Ge<sub>2</sub>PbSi (space group P-4m2, #115) by rev-vdW-DF2 -> volume 27.0 Å³/atom
ordered Ge<sub>0.5</sub>Si<sub>2.5</sub>N<sub>4</sub> (space group I-4, #82), (001) plane strained biaxially by +1.6% by GGA-PBE (remark: doubtful) -> energy relative to the unstrained cell 5.420 meV/atom
ordered Mg<sub>0.75</sub>Zn<sub>0.25</sub>O (space group P2/m, #10) by GGA-PBEsol (remark: doubtful: it includes the strain energy of another functional's geometry) -> formation energy -2.46 eV/atom
Ge<sub>2</sub>Ni<sub>3</sub>Zn<sub>3</sub> (space group Pm, #6) by PET-OMat-S (machine-learned potential) -> bulk modulus 120 GPa